- Hf4TiS4Se6 (space group P3m1), neutral Hf vacancy (site 4 of 4), 45-atom cell: rVV10 DOS within ~0.4 eV of E_F 0.273 states/eV per atom